Computed values

Q: What does hybrid DFT (HSE06) give for a pair made of a F interstitial and Al replacing Zr in monoclinic ZrO2 (P21/c) (charge -1, spin 1/2, about C1 symmetry, nucleus: O with 1 O at 2.07 Å and 3 Zr at 2.09 to 2.18 Å, 2.07 Å from the atom with the most spin) (remark: this charge is never the stable one)?
A: The principal ¹⁷O hyperfine value (smallest in size) is 5.26 MHz, the principal ¹⁷O hyperfine value (middle in size) is 5.71 MHz, the principal ¹⁷O hyperfine value (largest in size) is -173 MHz and the core-polarization part of the isotropic ¹⁷O hyperfine coupling is 51.6 MHz.

Task: estimate the hybrid DFT (HSE06) result for a pair made of a Li interstitial and Ag replacing Zn in wurtzite ZnO (charge +1, spin 1/2, about Cs symmetry, nucleus: O with 3 Zn at 1.96 to 2.03 Å and 1 Ag at 2.04 Å, 2.04 Å from the atom with the most spin).
Answer: principal ¹⁷O hyperfine value (smallest in size) 6.88 MHz, principal ¹⁷O hyperfine value (middle in size) 7.21 MHz, principal ¹⁷O hyperfine value (largest in size) -76.4 MHz and core-polarization part of the isotropic ¹⁷O hyperfine coupling 23.6 MHz